First-principles data

Calculations on the Sc_Al–Vac_N complex in w-aluminum nitride (charge -1, spin 1, about Cs symmetry, nucleus: N with 4 Al at 1.87 to 1.93 Å, 3.56 Å from the atom with the most spin, mean of 4 alike) with HSE06 yield an isotropic ¹⁴N hfcc of 11.3 MHz, a dipolar hyperfine coupling T of ¹⁴N (A∥ = A_iso + 2T) of 1.20 MHz, a quadrupolar coupling constant C_Q for nitrogen-14 of -0.17 MHz, a quadrupole asymmetry parameter of 0.49, a spin density integrated over the atom's Voronoi cell of 0.056 electrons and a N_s↑ − N_s↓ in the atom's PAW sphere of 0.008 electrons.
With DD-PBE0 on HSE06 geometries, we obtain for Mg on B's site next to O on N's site in h-BN (space group P63/mmc) (at the measured lattice, charge -1, spin 1/2, about Cs symmetry, nucleus: N with 2 B at 1.38 to 1.39 Å and 1 Mg at 1.92 Å, 3.93 Å from the atom with the most spin, mean of 2 alike) an isotropic ¹⁴N hfcc of 1.00 MHz, a dipolar hyperfine coupling T of ¹⁴N (A∥ = A_iso + 2T) of 0.20 MHz, a quadrupolar coupling constant C_Q for nitrogen-14 of -3.01 MHz and a spin density integrated over the atom's Voronoi cell of 0.002 electrons.